Compound, Case, Theory, Remark, Result
the reaction Al(CH3CH(CH2)CH3)3Cl* + Ni(tmeda)Cl* → Ni(CH3CH(CH2)CH3)(tmeda)Cl* + Al(CH3CH(CH2)CH3)2Cl* on Al-terminated Ni2Al3(10-11), tmeda: tetramethylethylenediamine, harmonic transition-state theory on rev-vdW-DF2, "this method missed its lab check on barriers; only an estimate, as no saddle converged; further bonds break past the saddle", "200 °C forward rate constant per site at unit coverages, log10(k/s⁻¹) -14.3; 300 °C forward rate constant per site at unit coverages, log10(k/s⁻¹) -9.2; 400 °C forward rate constant per site at unit coverages, log10(k/s⁻¹) -5.7; lg(k_rev/s⁻¹) at 300 °C, site-normalised, unit coverages 13.1"
formation of ScBr* and Br* from adsorbed ScBr2 on (010)-oriented ScSi with Sc/Si surface termination (Miller indices for c < a < b), -, harmonic transition-state theory on r²SCAN+rVV10//rev-vdW-DF2, the same calculation in rev-vdW-DF2 missed its lab check on barriers, "decadic logarithm of the forward rate coefficient in s⁻¹ at 200 °C -0.5; decadic logarithm of the forward rate coefficient in s⁻¹ at 300 °C 1.7; decadic logarithm of the forward rate coefficient in s⁻¹ at 400 °C 3.4; lg(k_rev/s⁻¹) at 300 °C, site-normalised, unit coverages 8.3"
the reaction SiCl3N(C(CH3)(NCH3))(CH3)* → Me-amd* + SiCl3* on Co/Si-terminated CoSi2(110), "Me-amd: N,N'-dimethylacetamidinate", harmonic transition-state theory on rev-vdW-DF2, "this method missed its lab check on barriers; a lower, chelated state may have been missed; the saddle is mainly another motion than the bond's breaking", decadic logarithm of the forward rate coefficient in s⁻¹ at 200 °C 5.0; decadic logarithm of the forward rate coefficient in s⁻¹ at 300 °C 6.0; decadic logarithm of the forward rate coefficient in s⁻¹ at 400 °C 6.8
reaction AlH(Cp)* → Al(Cp)* + H* on Al/Cu-terminated θ-CuAl2(101), -, harmonic transition-state theory on RPBE//rev-vdW-DF2, "no saddle, as the path falls straight to the products", "decadic logarithm of the forward rate coefficient in s⁻¹ at 200 °C 10.4; decadic logarithm of the forward rate coefficient in s⁻¹ at 300 °C 10.8; decadic logarithm of the forward rate coefficient in s⁻¹ at 400 °C 11.1; lg(k_rev/s⁻¹) at 300 °C, site-normalised, unit coverages 8.4"
the reaction CHCO* → CH* + CO* on Ir(100), -, harmonic transition-state theory on rev-vdW-DF2, this method missed its lab check on barriers, "decadic logarithm of the forward rate coefficient in s⁻¹ at 200 °C 8.6; decadic logarithm of the forward rate coefficient in s⁻¹ at 300 °C 9.5; decadic logarithm of the forward rate coefficient in s⁻¹ at 400 °C 10.1; lg(k_rev/s⁻¹) at 300 °C, site-normalised, unit coverages -2.8"
*SiH3N(C(CH3)(NCH(CH3)2))(CH(CH3)2) → *iPr-amd + *SiH3 step on copper (111), "iPr-amd: N,N'-diisopropylacetamidinate", harmonic transition-state theory on optB88-vdW//rev-vdW-DF2, "the same calculation in rev-vdW-DF2 missed its lab check on barriers; a lower, chelated state may have been missed", decadic logarithm of the forward rate coefficient in s⁻¹ at 200 °C 7.3; decadic logarithm of the forward rate coefficient in s⁻¹ at 300 °C 8.3; decadic logarithm of the forward rate coefficient in s⁻¹ at 400 °C 8.9
the reaction CHCCHCHCHCC* + O* → CCCHCHCHCC* + OH* on Rh(100), -, harmonic transition-state theory on RPBE//rev-vdW-DF2, -, "200 °C forward rate constant per site at unit coverages, log10(k/s⁻¹) -0.2; 300 °C forward rate constant per site at unit coverages, log10(k/s⁻¹) 2.0; 400 °C forward rate constant per site at unit coverages, log10(k/s⁻¹) 3.7; lg(k_rev/s⁻¹) at 300 °C, site-normalised, unit coverages 3.6"
reaction Mo(N(CH3)2)4* → Mo(N(CH3)2)3* + N(CH3)2* on Si-terminated tetragonal MoSi2(112), -, harmonic transition-state theory on r²SCAN+rVV10//rev-vdW-DF2, "the same calculation in rev-vdW-DF2 missed its lab check on barriers; the barrier may be far too high, as the path may not begin at the reactant's lowest pose; no saddle, as the path falls straight to the products; further bonds break past the saddle", "decadic logarithm of the forward rate coefficient in s⁻¹ at 200 °C 9.6; decadic logarithm of the forward rate coefficient in s⁻¹ at 300 °C 10.2; decadic logarithm of the forward rate coefficient in s⁻¹ at 400 °C 10.6; lg(k_rev/s⁻¹) at 300 °C, site-normalised, unit coverages -14.4"